DFT results

1. La₂FeScO₆ (space group R3̄, #148): r²SCANh (remark: not the ground state) theoretical band gap Eg 2.94 eV
2. galena (PbS) (space group Fm-3m), +0.5% biaxial strain in the (001) plane: HSE06@PBE theoretical band gap Eg 0.89 eV; vs experiment: unstrained PbS (Fm-3m): band gap = 0.4 eV (298 K)
3. ScAgTi₂O₆ (space group I4̄2m, #121): DFT (LDA) theoretical band gap Eg 1.47 eV
4. Al₂CTe (space group R3m, #160), +4.5% shear strain between [1-100] and [0001]: DFT-HSE06 theoretical band gap Eg 0.25 eV
5. BiSbTe₃ (space group P3m1, #156), +1.5% uniaxial strain along [11-20]: HSE06@PBE theoretical band gap Eg 0.46 eV
6. cubic CdSe (space group F4̄3m, #216): B3LYP theoretical band gap Eg 1.56 eV; vs experiment: band gap = 1.7 eV (sphalerite, 300 K, direct)
7. ZrSiO₄ (space group F4̄3m, #216): DFT-r2SCAN theoretical band gap Eg 5.44 eV; vs experiment: ZrSiO4 (phase not stated): band gap = 6.5 eV (approximate)
8. AlMoCo₆ (space group P6̄m2, #187), -0.8% biaxial strain in the (11-20) plane: DFT-PBE theoretical band gap Eg 0.00 eV
9. AlBAs₂ (space group R3m, #160), on the lattice of AlBP2: DFT-PBEsol theoretical band gap Eg 0.00 eV
10. ScGa₂AlO₆ (space group R3, #146), +3% biaxial strain in the (0001) plane: GW (G0W0 from PBE) theoretical band gap Eg 4.73 eV
11. GaS, sheet, -1.6% uniaxial strain along a shortest lattice vector: DFT-PBEsol theoretical band gap Eg 2.62 eV
12. Li₂Sr₆SbAsO₁₂ (space group R3̄, #148), +1.6% biaxial strain in the (11-20) plane: HSE06@PBE theoretical band gap Eg 4.74 eV
13. Pd5NiTe6 (space group P-3m1), on the lattice of Cr5NiTe6: DFT-PBE theoretical band gap Eg 0.00 eV
14. Sr₂TiRuO₆ (space group P4/mmm, #123), +1.5% shear strain between [100] and [001]: DFT-PBE theoretical band gap Eg 0.00 eV
15. monoclinic HfO₂ (space group P2₁/c, #14): PBE0 theoretical band gap Eg 6.37 eV; vs experiment: band gap = 5.7 eV (monoclinic)
16. Y₂MnFeO₆ (space group Fm3̄m, #225), on the lattice of La2MnFeO6: PBE+U theoretical band gap Eg 0.00 eV